Computed values

Compound & Space group & System & Theory & Remark & Result & measured \\
\hline
Fe5Pt4Ni & P4/mmm & +0.75% uniaxial strain along [001] & BEEF-vdW & - & density of electronic states g(E) within roughly 0.2 eV on either side of the Fermi level 0.657 states/eV per atom; spin polarisation near the Fermi level -45.77 %; highest spin magnetic moment among all atomic sites 2.865 Bohr magnetons & - \\
ZrNb2MoB4 (zirconium niobium molybdenum boride) & R-3m & - & DFT (r2SCAN) & - & atomic volume 12.4 Å³ per atom & - \\
α-Fe2O3 & R-3c & - & optB88-vdW+SOC & - & density of electronic states g(E) within roughly 0.2 eV on either side of the Fermi level 1.338 states/eV per atom; highest spin magnetic moment among all atomic sites 2.779 Bohr magnetons; highest atom-resolved orbital moment mL in absolute value 0.086 Bohr magnetons & ordered moment = 4.9 μB (α, for Fe) \\
Mn-Co-Cd compound Mn2CoCd & F-43m & - & SevenNet-0 (machine-learned potential) & not the ground state & frequency of the lowest Γ-point optical mode (negative values denote imaginary frequencies) 114.5 1/cm & - \\